Calculated properties

Task: estimate the DFT-PBEsol result for rhombohedral cadmium cyanamide (#166).
Answer: calculated bandgap 2.27 eV

Q: What does GFN1-xTB (tight binding) give for orthorhombic SiGe11 (#21)?
A: The incompressibility is 69 GPa.

Task: estimate the DFT-r2SCAN result for Mn3Co4 (I4mm).
Answer: near-E_F spin polarization -39.22 % and largest local magnetic moment (spin contribution) 3.812 μB

Q: What does optB88-vdW give for triclinic AlGaSSe2 (#1) (remark: doubtful: it includes the strain energy of another functional's geometry)?
A: The energy per atom referenced to the Pmm2 atomic arrangement is 1.027 meV atom⁻¹.